{"formula": "TiNiSi₄(101)", "sg": "P4/mmm", "case": "6.3 Å thick", "xc": "r2SCAN meta-GGA", "WF [eV]": 5.00}
{"formula": "lithium osmate (LiOsO₃)", "sg": "R3̄c", "xc": "GGA-PBE", "lattice parameter a [Å]": 5.144, "lattice parameter c [Å]": 13.25, "lab value": "a = 5.07, c = 13.224 Å (centrosymmetric R-3c, 300 K, neutron diffraction)"}
{"formula": "L12 TiPd₃", "sg": "Pm3̄m", "xc": "GGA-PBEsol", "remark": "doubtful", "D(E) averaged from about 0.2 eV below to about 0.2 eV above EF [states/eV per atom]": 0.324}
{"formula": "FeNiB2", "sg": "Amm2", "case": "(010) surface, 8.6 Å film", "xc": "RPBE", "D(E) averaged from about 0.2 eV below to about 0.2 eV above EF [states/eV per atom]": 0.492, "spin polarisation near the Fermi level [%]": -15.06, "highest spin moment of any atom [μB]": 2.071}
{"formula": "silver subfluoride (Ag2F)", "sg": "P-3m1", "case": "(10-10) surface, 12.7 Å film", "xc": "GGA-PBEsol", "surface energy per unit area [J m-2]": 0.71}
{"formula": "ordered Na₀.₅Li₀.₅S", "sg": "P3m1", "xc": "revPBE", "electron effective mass [m0]": 0.52}
{"formula": "RuNiGe₂", "sg": "P2₁", "xc": "MACE-MPA-0 (machine-learned potential)", "enthalpy of formation [eV per atom]": -0.27}
{"formula": "platinum (Pt)", "xc": "DFT-LDA", "Drude ħω_p (rms average over x, y and z) [eV]": 8.901, "orientation-averaged ρλ product [10⁻¹⁶ Ω m²]": 3.437, "lab value": "plasma energy 5.15 eV (fcc, optical)"}
{"formula": "MoSSe", "sg": "Cm", "case": "sheet, 2 layers", "xc": "HSE06@PBE", "remark": "doubtful", "ionization potential (IP) [eV]": 5.04}
{"formula": "BiSbSe₃", "case": "nanosheet", "xc": "GGA-PBE", "mean distance to the closest neighbouring atom [Å]": 2.864, "geometric thickness (center to center of the outermost atoms) [Å]": 7.000, "lattice parameter a [Å]": 4.124, "unit cell dimension b [Å]": 7.153, "average distance d_avg from Se to the 3 nearest atoms [Å]": 2.918}
{"formula": "BN", "sg": "F-43m", "case": "(110) surface, 9.0 Å film", "xc": "GGA-PBE", "surface energy per unit area [J m-2]": 2.80}
{"formula": "Ge4CoSi11", "sg": "Cm", "case": "close pair", "xc": "GGA-PBE", "remark": "doubtful: it includes the strain energy of another functional's geometry", "pair interaction energy E_int (negative values indicate attraction) [eV]": -0.318}
{"formula": "GeSb2STe3", "case": "sheet", "xc": "revTPSS", "remark": "doubtful", "E_vac − E_CBM [eV]": 4.67}
{"formula": "cinnabar (mercury sulfide)", "sg": "P3₂21", "case": "(101̄0) facet, 11.9 Å thick", "xc": "DFT-LDA", "remark": "doubtful: it includes the strain energy of another functional's geometry", "surface energy per unit area [J m-2]": 0.57}
{"formula": "Ag2GeWSe6", "sg": "R3", "case": "neutral Ag vacancy (site 2 of 2), 30-atom cell, from the pure elements", "xc": "rev-vdW-DF2", "remark": "doubtful: it includes the strain energy of another functional's geometry", "E_f [eV]": 0.27}
{"formula": "ScTaFeCo(110)", "sg": "P4mm", "case": "8.7 Å thick", "xc": "r2SCAN meta-GGA", "D(E) averaged from about 0.2 eV below to about 0.2 eV above EF [states/eV per atom]": 0.661, "spin polarisation near the Fermi level [%]": -7.74, "highest spin moment of any atom [μB]": 2.016}
{"formula": "In₃P₂Sb(112̄0)", "sg": "P3m1", "case": "8.6 Å thick", "xc": "HSE06 hybrid DFT", "theoretical minimum direct band gap [eV]": 1.681}
{"formula": "ordered Zr₀.₂₅Hf₀.₇₅O₂", "sg": "P4̄m2", "xc": "GGA-PBE", "theoretical largest energy gap near the Fermi level [eV]": 4.111, "theoretical highest occupied to lowest unoccupied eigenvalue gap [eV]": 4.111}
{"formula": "Sr₃As₄(010)", "sg": "Fdd2", "case": "4.4 Å thick", "xc": "WC", "remark": "doubtful: it includes the strain energy of another functional's geometry", "surface energy per unit area [J m-2]": 0.54}
{"formula": "ordered InSe₀.₅S₀.₅(100)", "sg": "Pmn2₁", "case": "6.1 Å thick", "xc": "HSE06@PBE", "theoretical band-gap energy [eV]": 1.37}
{"formula": "L11 PtAg(112̄0)", "sg": "R3̄m", "case": "9.7 Å thick", "xc": "SevenNet-0 (machine-learned potential)", "surface energy per unit area [J m-2]": 1.46}
{"formula": "sulfur (S)", "sg": "P3₂21", "case": "substitutional P impurity, sublattice concentration 1/27", "xc": "r2SCAN meta-GGA", "theoretical highest occupied to lowest unoccupied eigenvalue gap [eV]": 1.360}
{"formula": "TaAl3", "case": "(100) film, about 8 Å thick", "xc": "PBEsol+SOC", "D(E) averaged from about 0.2 eV below to about 0.2 eV above EF [states/eV per atom]": 0.524}
{"formula": "MoSn₂(0001)", "sg": "P6₂22", "case": "4.9 Å thick", "xc": "DFT-LDA", "WF [eV]": 4.64}
{"formula": "NiFe", "sg": "C2/m", "xc": "GGA-PBE", "total magnetic moment per atom [μB per atom]": 1.58, "lab value": "Fe0.5Ni0.5 (alloy, Fm-3m): saturation moment per atom 1.56 μB (single crystal, 300 K, disordered, volume magnetization)"}
{"formula": "1T-titanium diselenide", "sg": "P3̄m1", "case": "nanosheet, 3-layer stack", "xc": "PBE+D2", "WF [eV]": 5.37}
{"formula": "titanium nitride (TiN)", "case": "(110) facet, 7.4 Å thick", "xc": "GGA-PBEsol", "surface energy per unit area [J m-2]": 3.05}
{"formula": "Cd₂MgSeTe₂(112̄0)", "sg": "P3m1", "case": "6.8 Å thick", "xc": "HSE06@PBE", "theoretical minimum direct band gap [eV]": 2.349}
{"formula": "Sr₂HfSnO₆(100)", "sg": "I4/m", "case": "5.7 Å thick", "xc": "GGA-PBEsol", "theoretical minimum direct band gap [eV]": 3.064}
{"formula": "NbCo₂SbS₂", "sg": "Pmn2₁", "case": "neutral S-site vacancy (next to 3 Co and 1 Nb), 24-atom supercell", "xc": "GGA-PBEsol", "average outward breathing displacement of the defect's nearest neighbours [Å]": -0.073, "maximum atomic displacement in the host lattice [Å]": 0.136}
{"formula": "HfVGe(001)", "sg": "I4/mmm", "case": "21.6 Å thick", "xc": "GGA-PBE", "surface energy per unit area [J m-2]": 1.88}
{"formula": "Cu", "sg": "Fm-3m", "case": "(110) surface, 7.5 Å film", "xc": "GGA-PBEsol", "WF [eV]": 4.56, "lab value": "work function 4.7 eV (fcc, (110) face)"}